DFT results

Calculations on cubic BaSiF6 in #225 with PET-MAD-S 1.6 (machine-learned potential) yield a Voigt–Reuss–Hill shear modulus of 11.68 GPa, a Young's modulus (Voigt–Reuss–Hill average) of 32.63 GPa, a second-order elastic constant C11 of 118.4 GPa, a second-order elastic constant C12 of 20.01 GPa, a second-order elastic constant C44 of 1.65 GPa and a Poisson's ratio (Hill) of 0.397.
With rev-vdW-DF2, we obtain for tetragonal YGaO3 in #99 a Voigt–Reuss–Hill shear modulus of 28.35 GPa, a Young's modulus (Voigt–Reuss–Hill average) of 78.69 GPa, a second-order elastic constant C11 of 234.9 GPa, a second-order elastic constant C12 of 120.4 GPa and a second-order elastic constant C13 of 64.85 GPa.
With GAM, we obtain for In4Ga2Sb3As3 in P-4m2 a Voigt–Reuss–Hill shear modulus of 23.96 GPa, a Young's modulus (Voigt–Reuss–Hill average) of 59.09 GPa, a second-order elastic constant C11 of 71.75 GPa, a second-order elastic constant C12 of 12.97 GPa, a second-order elastic constant C13 of 25.40 GPa and a second-order elastic constant C33 of 60.85 GPa.
Calculations on trigonal HfSnS4 in #164 (using the HfTiS4 cell parameters) with rVV10 yield a Voigt–Reuss–Hill shear modulus of 30.87 GPa, a Young's modulus (Voigt–Reuss–Hill average) of 79.18 GPa, a second-order elastic constant C11 of 166.1 GPa, a second-order elastic constant C12 of 47.71 GPa and a second-order elastic constant C13 of 26.40 GPa.
With SevenNet-l3i5+D3(BJ) (machine-learned potential), we obtain for tetragonal SbICl6 in #113 a Voigt–Reuss–Hill shear modulus of 2.19 GPa, a Young's modulus (Voigt–Reuss–Hill average) of 5.98 GPa, a second-order elastic constant C11 of 8.18 GPa, a second-order elastic constant C12 of 5.23 GPa, a second-order elastic constant C13 of 6.12 GPa and a second-order elastic constant C33 of 18.97 GPa.
With SevenNet-0+D3(BJ) (machine-learned potential), we obtain for Ba2CaO3 in P-3m1 a Voigt–Reuss–Hill shear modulus of 35.55 GPa, a Young's modulus (Voigt–Reuss–Hill average) of 91.67 GPa, a second-order elastic constant C11 of 111.9 GPa, a second-order elastic constant C12 of 52.20 GPa, a second-order elastic constant C13 of 48.19 GPa and a second-order elastic constant C33 of 132.7 GPa.
With PET-OMat-S (machine-learned potential), we obtain for tetragonal Y2PdCu3Ga4 in #115 a Voigt–Reuss–Hill shear modulus of 33.63 GPa, a Young's modulus (Voigt–Reuss–Hill average) of 90.08 GPa, a second-order elastic constant C11 of 116.0 GPa, a second-order elastic constant C12 of 74.52 GPa, a second-order elastic constant C13 of 82.39 GPa and a second-order elastic constant C33 of 136.7 GPa.
With DFT-PBEsol, we obtain for cubic ScAlBr6 in #225 a Voigt–Reuss–Hill shear modulus of 22.17 GPa, a Young's modulus (Voigt–Reuss–Hill average) of 55.83 GPa, a second-order elastic constant C11 of 87.18 GPa, a second-order elastic constant C12 of 14.41 GPa and a second-order elastic constant C44 of 15.72 GPa.
Calculations on cubic BaB6 in #221 with DFT-PBEsol yield a Voigt–Reuss–Hill shear modulus of 134.0 GPa, a Young's modulus (Voigt–Reuss–Hill average) of 310.2 GPa, a second-order elastic constant C11 of 397.6 GPa, a second-order elastic constant C12 of 27.38 GPa, a second-order elastic constant C44 of 107.7 GPa and a Poisson's ratio (Hill) of 0.157. When BaB6 (Pm-3m) is measured, the Young's modulus is 385 GPa (CaB6 type).
Calculations on RuTi3Al4 in P4/mmm with MACE-MPA-0 (machine-learned potential) yield a Voigt–Reuss–Hill shear modulus of 55.17 GPa, a Young's modulus (Voigt–Reuss–Hill average) of 147.3 GPa, a second-order elastic constant C11 of 193.8 GPa, a second-order elastic constant C12 of 115.5 GPa, a second-order elastic constant C13 of 137.2 GPa and a second-order elastic constant C33 of 169.9 GPa.
Calculations on Hf4Zn2Cd5 in P2/m with SevenNet-l3i5 (machine-learned potential) yield a Voigt–Reuss–Hill shear modulus of 26.36 GPa, a Young's modulus (Voigt–Reuss–Hill average) of 71.73 GPa, a Poisson's ratio (Hill) of 0.361, an aggregate compressional wave velocity V_P of 3.404 km/s, a transverse acoustic velocity v_T in polycrystalline form of 1.589 km/s and a Debye temperature from elastic constants of 195.1 K.
Calculations on rhombohedral NiAlAsSe in #160 with PET-OMat-S (machine-learned potential) yield a Voigt–Reuss–Hill shear modulus of 18.96 GPa, a Young's modulus (Voigt–Reuss–Hill average) of 52.15 GPa, a second-order elastic constant C11 of 119.2 GPa, a second-order elastic constant C12 of 63.12 GPa, a second-order elastic constant C13 of 47.77 GPa and a second-order elastic constant C33 of 86.89 GPa.
With PET-OMat-S (machine-learned potential), we obtain for tetragonal Cu2CoTiSe4 in #121 a Voigt–Reuss–Hill shear modulus of 12.21 GPa, a Young's modulus (Voigt–Reuss–Hill average) of 34.56 GPa, a second-order elastic constant C11 of 79.64 GPa, a second-order elastic constant C12 of 65.13 GPa, a second-order elastic constant C13 of 62.19 GPa and a second-order elastic constant C33 of 75.82 GPa.
Calculations on monoclinic In2F3 in #12 with SevenNet-l3i5 (machine-learned potential) yield a Voigt–Reuss–Hill shear modulus of 9.21 GPa, a Young's modulus (Voigt–Reuss–Hill average) of 25.51 GPa, a Poisson's ratio (Hill) of 0.385, an aggregate compressional wave velocity V_P of 3.187 km/s, a transverse acoustic velocity v_T in polycrystalline form of 1.378 km/s and a Debye temperature from elastic constants of 171.8 K.
With DFT-PBEsol, we obtain for rhombohedral YTlSe2 in #166 a Voigt–Reuss–Hill shear modulus of 26.10 GPa, a Young's modulus (Voigt–Reuss–Hill average) of 65.59 GPa, a second-order elastic constant C11 of 78.85 GPa, a second-order elastic constant C12 of 22.52 GPa and a second-order elastic constant C13 of 30.92 GPa.
With MACE-MPA-0 (machine-learned potential), we obtain for orthorhombic SiCoGe in #62 a Voigt–Reuss–Hill shear modulus of 43.96 GPa, a Young's modulus (Voigt–Reuss–Hill average) of 118.3 GPa, a Poisson's ratio (Hill) of 0.346, an aggregate compressional wave velocity V_P of 5.504 km/s, a transverse acoustic velocity v_T in polycrystalline form of 2.673 km/s and a Debye temperature from elastic constants of 367.9 K.
Calculations on orthorhombic Co6Ni2AgAl6 in #69 with PET-OMat-S (machine-learned potential) yield a Voigt–Reuss–Hill shear modulus of 52.19 GPa, a Young's modulus (Voigt–Reuss–Hill average) of 140.4 GPa, a Poisson's ratio (Hill) of 0.345, an aggregate compressional wave velocity V_P of 5.769 km/s, a transverse acoustic velocity v_T in polycrystalline form of 2.803 km/s and a Debye temperature from elastic constants of 405.7 K.
Calculations on tetragonal KAlSe2 in #140 with PBEsol+D3(BJ) yield a Voigt–Reuss–Hill shear modulus of 23.29 GPa, a Young's modulus (Voigt–Reuss–Hill average) of 56.81 GPa, a second-order elastic constant C11 of 58.39 GPa, a second-order elastic constant C12 of 17.42 GPa and a second-order elastic constant C13 of 14.01 GPa.
With DFT-PBEsol, we obtain for BeSe2 in Pnnm a Voigt–Reuss–Hill shear modulus of 43.14 GPa, a Young's modulus (Voigt–Reuss–Hill average) of 109.0 GPa, a Poisson's ratio (Hill) of 0.263, an aggregate compressional wave velocity V_P of 5.004 km/s, a transverse acoustic velocity v_T in polycrystalline form of 2.838 km/s and a Debye temperature from elastic constants of 363.6 K.
With PET-OMAD-S (machine-learned potential), we obtain for hexagonal Sc3Pd2In4 in #174 a Voigt–Reuss–Hill shear modulus of 40.64 GPa, a Young's modulus (Voigt–Reuss–Hill average) of 105.3 GPa, a second-order elastic constant C11 of 148.1 GPa, a second-order elastic constant C12 of 59.36 GPa, a second-order elastic constant C13 of 71.13 GPa and a second-order elastic constant C33 of 91.24 GPa.
With MACE-MPA-0 (machine-learned potential), we obtain for orthorhombic Cs2PdO2 in #71 a Voigt–Reuss–Hill shear modulus of 16.75 GPa, a Young's modulus (Voigt–Reuss–Hill average) of 45.37 GPa, a Poisson's ratio (Hill) of 0.355, an aggregate compressional wave velocity V_P of 3.481 km/s, a transverse acoustic velocity v_T in polycrystalline form of 1.653 km/s and a Debye temperature from elastic constants of 197.9 K.
With SevenNet-0 (machine-learned potential), we obtain for monoclinic PdCo2AsTe in #11 a Voigt–Reuss–Hill shear modulus of 22.96 GPa, a Young's modulus (Voigt–Reuss–Hill average) of 63.45 GPa, a Poisson's ratio (Hill) of 0.382, an aggregate compressional wave velocity V_P of 3.826 km/s, a transverse acoustic velocity v_T in polycrystalline form of 1.673 km/s and a Debye temperature from elastic constants of 217.6 K.
Calculations on rhombohedral COSe in #160 with r²SCAN+D3(BJ) yield a Voigt–Reuss–Hill shear modulus of 4.19 GPa, a Young's modulus (Voigt–Reuss–Hill average) of 10.43 GPa, a second-order elastic constant C11 of 10.51 GPa, a second-order elastic constant C12 of 3.95 GPa and a second-order elastic constant C13 of 1.18 GPa.
With EAM (force field), we obtain for orthorhombic Fe3Ni in #65 (remark: doubtful: it relaxed to a cell whose proportions differ from the given one's by over 8%) a Voigt–Reuss–Hill shear modulus of 61.03 GPa, a Young's modulus (Voigt–Reuss–Hill average) of 162.1 GPa, an energy per atom referenced to the R-3m structure of 4.11 meV per atom, a Poisson's ratio (Hill) of 0.328, an aggregate compressional wave velocity V_P of 5.439 km/s and a transverse acoustic velocity v_T in polycrystalline form of 2.753 km/s.
With PET-OMat-S (machine-learned potential), we obtain for cubic CdS in #216 a Voigt–Reuss–Hill shear modulus of 18.48 GPa, a Young's modulus (Voigt–Reuss–Hill average) of 49.71 GPa, a second-order elastic constant C11 of 83.57 GPa, a second-order elastic constant C12 of 30.59 GPa, a second-order elastic constant C13 of 46.46 GPa and a second-order elastic constant C33 of 67.51 GPa. In experiments on CdS (P63mc), the Young's modulus is 42 GPa. In experiments on CdS (hexagonal, P63mc), the shear modulus is 15 GPa (polycrystal, 293 K).
Calculations on hexagonal Mn4GaAlN2 in #187 with PET-OMat-S (machine-learned potential) yield a Voigt–Reuss–Hill shear modulus of 80.53 GPa, a Young's modulus (Voigt–Reuss–Hill average) of 205.2 GPa, a second-order elastic constant C11 of 252.7 GPa, a second-order elastic constant C12 of 87.25 GPa, a second-order elastic constant C13 of 106.5 GPa and a second-order elastic constant C33 of 257.9 GPa.
Calculations on Cd5ZnS2Te4 in Cm with PET-OMat-S (machine-learned potential) yield a Voigt–Reuss–Hill shear modulus of 15.73 GPa, a Young's modulus (Voigt–Reuss–Hill average) of 41.77 GPa, a Poisson's ratio (Hill) of 0.328, an aggregate compressional wave velocity V_P of 3.408 km/s, a transverse acoustic velocity v_T in polycrystalline form of 1.726 km/s and a Debye temperature from elastic constants of 182.4 K.
With PET-OMat-S (machine-learned potential), we obtain for tetragonal CaBeZn2S4 in #121 a Voigt–Reuss–Hill shear modulus of 19.54 GPa, a Young's modulus (Voigt–Reuss–Hill average) of 52.85 GPa, a second-order elastic constant C11 of 101.2 GPa, a second-order elastic constant C12 of 53.91 GPa, a second-order elastic constant C13 of 53.12 GPa and a second-order elastic constant C33 of 55.44 GPa.
Calculations on RuCo2NiAl2 in P3m1 with DFT-PBEsol yield a Voigt–Reuss–Hill shear modulus of 95.94 GPa, a Young's modulus (Voigt–Reuss–Hill average) of 249.5 GPa, a second-order elastic constant C11 of 382.8 GPa, a second-order elastic constant C12 of 145.3 GPa, a second-order elastic constant C13 of 99.11 GPa and a second-order elastic constant C33 of 423.2 GPa.
With MACE-MPA-0 (machine-learned potential), we obtain for orthorhombic Zr3Ta5N8 in #38 (using the Ta5Nb3N8 cell parameters) a Voigt–Reuss–Hill shear modulus of 175.1 GPa, a Young's modulus (Voigt–Reuss–Hill average) of 452.5 GPa, a Poisson's ratio (Hill) of 0.292, an aggregate compressional wave velocity V_P of 6.942 km/s, a transverse acoustic velocity v_T in polycrystalline form of 3.760 km/s and a Debye temperature from elastic constants of 564.9 K.
With PET-OMat-S+D3(BJ) (machine-learned potential), we obtain for trigonal Mg4Cd4S7Se in #156 a Voigt–Reuss–Hill shear modulus of 16.37 GPa, a Young's modulus (Voigt–Reuss–Hill average) of 44.81 GPa, a second-order elastic constant C11 of 79.87 GPa, a second-order elastic constant C12 of 49.23 GPa, a second-order elastic constant C13 of 41.46 GPa and a second-order elastic constant C33 of 89.65 GPa.
With PET-OMat-S (machine-learned potential), we obtain for Ag5Zn4 in I4/mmm a Voigt–Reuss–Hill shear modulus of 20.93 GPa, a Young's modulus (Voigt–Reuss–Hill average) of 57.75 GPa, a second-order elastic constant C11 of 115.9 GPa, a second-order elastic constant C12 of 57.33 GPa, a second-order elastic constant C13 of 71.35 GPa and a second-order elastic constant C33 of 88.54 GPa.